Simulation summary

At the GW (G0W0@PBEsol) level, ordered Li₂Zr₀.₅Ti₀.₅O₃ [C2, monoclinic] shows a computed band gap of 5.0 eV.

At the HISS level, SrMoNiP₂ [I-4m2, tetragonal] shows a computed band gap of 0.0 eV.

At the B3PW91 level, AgAu3Sn2S4Te2 [P1] shows a computed band gap of 1.6 eV.

According to DFT-LDA, HfSnO₄ [P2/c, monoclinic] has a computed band gap of 3.4 eV.

According to DFT-LDA, the (110) face of ordered In₀.₅Al₀.₅S [C2/m, monoclinic] (d_slab = 5.1 Å) has a computed band gap of 2.4 eV.

According to HISS+SOC, the (11-20) face of HgBiAs [P3m1, trigonal] (d_slab = 10.2 Å) has a computed band gap of 0.6 eV.

According to hybrid DFT (HSE06), the (11-20) surface of CaBe2P2 [P-3m1] (9.3 Å film) has a computed band gap of 1.8 eV.

According to DFT (PBEsol), the (110) face of Sc₂CoGa [Fm-3m, cubic] (d_slab = 4.5 Å) (remark: not the ground state) has a computed band gap of 0.0 eV.

At the hybrid DFT (HSE06) level, the (10-10) face of Mg₃PdAl₃Ge₂ [P-62m, hexagonal] (d_slab = 17.5 Å) shows a computed band gap of 0.0 eV.

According to WC, the (110) face of Ca₄ZnAl [P4/mmm, tetragonal] (d_slab = 7.8 Å) has a computed band gap of 0.0 eV.

At the HSE12 level, the (100) surface of CaAu4Cd2 [I4/mmm] (10.6 Å film) shows a computed band gap of 0.0 eV.

At the DFT (r2SCAN) level, a film with its surfaces parallel to the (100) planes of CaZn₂GaAl (approximately 10 Å in thickness, {100}-oriented in the parent tetragonal frame, cadmium in place of the outermost aluminum) shows a computed band gap of 0.0 eV.

At the r²SCAN+rVV10 level, the (110) face of MgPtNiAl [F-43m, cubic] (d_slab = 4.3 Å) shows a computed band gap of 0.0 eV.

At the vdW-DF-cx level, the (110) face of Hf₂TaMoSi₂ [Pmc2₁, orthorhombic] (d_slab = 9.7 Å) shows a computed band gap of 0.0 eV.

According to hybrid DFT (HSE06), a film with its surfaces parallel to the (001) planes of Ba₄PbAt₄ (thickness ≈ 11 Å, indices referred to the ordered cell, Br substituted for the outermost At) has a computed band gap of 0.9 eV.

At the hybrid DFT (HSE06) level, the (100) face of Ta₂AuAl [I4/mmm, tetragonal] (d_slab = 9.7 Å) shows a computed band gap of 0.0 eV.

According to hybrid DFT (HSE06), the (100) face of Ag₃Al [C2/m, monoclinic] (d_slab = 8.0 Å) has a computed band gap of 0.0 eV.

At the DFT-LDA level, the (100) face of YGeS [I4/mmm, tetragonal] (d_slab = 7.5 Å) shows a computed band gap of 0.0 eV.

According to DFT-LDA, MgPd₂Ga [Fm-3m, cubic] has a computed band gap of 0.0 eV.

According to EV93, a (10-10) film of NaSrBi (about 7 Å thick (on the ordered crystal's own axes), with Ca for the outermost Sr) has a computed band gap of 0.3 eV.

At the AM05 level, Ti₃Ni₂Si₄ [C2/m, monoclinic] shows a computed band gap of 0.0 eV.

According to DFT (PBEsol), the (100) surface of Ru2AlP [Cmcm] (7.7 Å film) has a computed band gap of 0.0 eV.

At the DFT (PBEsol) level, the (100) face of CdHg₂Te₃ [I-4m2, tetragonal] (d_slab = 9.2 Å) shows a computed band gap of 0.8 eV.

According to WC, the (110) face of chalcopyrite Ga₀.₅Al₀.₅As (d_slab = 10.0 Å) has a computed band gap of 0.8 eV.

According to r²SCAN+D3(BJ)-ATM, an atomically thin sheet of Pd₂GeO₆ [C2/m, monoclinic] (3L) has a computed band gap of 1.7 eV.

At the sX-LDA level, LaAuAsH [P3m1] shows a computed band gap of 0.6 eV.

At the DFT (r2SCAN) level, a (11-20) film of RhPd (about 10 Å thick) shows a computed band gap of 0.0 eV.

According to DFT (r2SCAN), a (110) film of MnCo2Al (about 10 Å thick, with Sn for the outermost Al) has a computed band gap of 0.0 eV.

According to HSE12s, the (001) surface of GeTe2 [C2/c] (11.5 Å film) has a computed band gap of 1.1 eV. In experiments on GeTe2 (phase not stated), the optical gap is 0.7 eV (film, crystallised by annealing at 200 C, 100 nm thick, Tauc plot).

At the hybrid DFT (HSE06) level, Rb2Cd2SSe2 [C2/m] shows a computed band gap of 2.2 eV.

According to OFR2, AuAg2In [I4/mmm] has a computed band gap of 0.0 eV.

At the HSEsol level, a sheet of NbTe2 [P-6m2] (2 layers) shows a computed band gap of 0.0 eV. In experiments on bulk NbTe2 (C2/m), the band gap is 0 eV (a metal, no gap).